{"compound": "a-InGaZnO₄ (cooling rate 3 K/ps)", "system": "O atom (neighbours Ga at 1.96 Å (which has 4 O), In at 2.09 Å (5 O), In at 2.17 Å (5 O), Zn at 2.25 Å (5 O); 1.8 Å from the defect) at an O vacancy (charge +2; the missing O was bonded to 2 In and 1 Ga; nearest metals In at 2.0 Å, Ga at 2.1 Å, Ga at 2.5 Å, In at 2.7 Å and Ga at 3.3 Å), 1 eV broadening, energy scale calibrated to ZnO's measured peak", "method": "r2SCAN with a full core hole", "remark": "such values missed their lab check; a learned potential made the glass", "O K-edge absorption onset at a cross section of 0.25 Mb [eV]": 531.91, "O K-edge XAS centroid (528–548 eV) [eV]": 538.54, "O K-edge XAS peak position (1st of 2 peaks) [eV]": 533.5, "energy of the 2nd of 2 peaks in the O K-edge XANES [eV]": 541.3}